Computed values

Cs2MnF4 [Fmmm] | HSE06 | largest spin moment on one atom: 4.626 μB